With DFT (r2SCAN), we obtain for tetragonal Ti-Mn-Fe compound Ti$_2$MnFe in P4/mmm an ω$_p$ of 4.82 eV, a √⟨v_F²⟩ of 4.32 ×10⁵ m/s, a bulk resistivity × electron mean free path of 10.5 ×10⁻¹⁶ Ω m², a plasma frequency along the direction where it is lowest of 4.77 eV, an ω$_p$,max of 4.94 eV and a resistivity × MFP along the best axis of 10.2 ×10⁻¹⁶ Ω m².
Calculations on monoclinic MnCoP$_2$ (manganese cobalt phosphide) in P2$_1$/m with DFT (r2SCAN) yield an ω$_p$ of 2.54 eV, a √⟨v_F²⟩ of 2.53 ×10⁵ m/s, a bulk resistivity × electron mean free path of 21.0 ×10⁻¹⁶ Ω m², a plasma frequency along the direction where it is lowest of 1.75 eV, an ω$_p$,max of 3.44 eV and a resistivity × MFP along the best axis of 12.1 ×10⁻¹⁶ Ω m².
Calculations on monoclinic Nb-Zn compound Nb$_4$Zn in C2/m with DFT (r2SCAN) yield an ω$_p$ of 4.61 eV, a √⟨v_F²⟩ of 3.82 ×10⁵ m/s, a bulk resistivity × electron mean free path of 9.75 ×10⁻¹⁶ Ω m², a plasma frequency along the direction where it is lowest of 4.11 eV, an ω$_p$,max of 5.43 eV and a resistivity × MFP along the best axis of 7.10 ×10⁻¹⁶ Ω m².
Calculations on tetragonal Fe-Pd-Au compound Fe$_2$PdAu in P4/mmm with DFT (r2SCAN) yield an ω$_p$ of 5.78 eV, a √⟨v_F²⟩ of 5.74 ×10⁵ m/s, a bulk resistivity × electron mean free path of 10.5 ×10⁻¹⁶ Ω m², a plasma frequency along the direction where it is lowest of 5.73 eV, an ω$_p$,max of 5.81 eV and a resistivity × MFP along the best axis of 10.1 ×10⁻¹⁶ Ω m².
Calculations on Sc4Pd2AuZn in R-3m with DFT (r2SCAN) yield an ω$_p$ of 4.92 eV, a √⟨v_F²⟩ of 5.18 ×10⁵ m/s, a bulk resistivity × electron mean free path of 11.1 ×10⁻¹⁶ Ω m², a plasma frequency along the direction where it is lowest of 4.55 eV, an ω$_p$,max of 5.09 eV and a resistivity × MFP along the best axis of 10.4 ×10⁻¹⁶ Ω m².
With DFT (r2SCAN), we obtain for rhombohedral RhPt$_2$Ge$_4$ (rhodium platinum germanide) in R$\bar{3}$m an ω$_p$ of 5.96 eV, a √⟨v_F²⟩ of 8.38 ×10⁵ m/s, a bulk resistivity × electron mean free path of 11.8 ×10⁻¹⁶ Ω m², a plasma frequency along the direction where it is lowest of 4.46 eV, an ω$_p$,max of 6.58 eV and a resistivity × MFP along the best axis of 9.81 ×10⁻¹⁶ Ω m².
Calculations on monoclinic Cu-Ag compound Cu$_7$Ag in C2/m with DFT (r2SCAN) yield an ω$_p$ of 8.54 eV, a √⟨v_F²⟩ of 10.9 ×10⁵ m/s, a bulk resistivity × electron mean free path of 7.56 ×10⁻¹⁶ Ω m², a plasma frequency along the direction where it is lowest of 8.43 eV, an ω$_p$,max of 8.65 eV and a resistivity × MFP along the best axis of 7.44 ×10⁻¹⁶ Ω m².
With DFT (r2SCAN), we obtain for Cu12Sb4S13 in I-43m an ω$_p$ of 0.94 eV, a √⟨v_F²⟩ of 1.03 ×10⁵ m/s, a bulk resistivity × electron mean free path of 62.2 ×10⁻¹⁶ Ω m² and a spin polarization of the current of -93 %.